Simulation summary

compound & system & theory & remark & result \\
\hline
gaseous MoF2Cl4 & name: tetrachlorodifluoromolybdenum & CCSD(T)//ωB97X-D3(BJ) & not checked against measurements; a large triples correction & vertical EA 4.64 eV; adiabatic electron affinity 4.93 eV; vertical detachment energy (VDE) of the anion 5.01 eV \\
gaseous TiF3(NH3) & name: amminetrifluorotitanium & CCSD(T)//ωB97X-D3(BJ) & not checked against measurements; this method's vertical and adiabatic electronic energies are in an impossible order, so at least one is poor & vertical EA 0.17 eV \\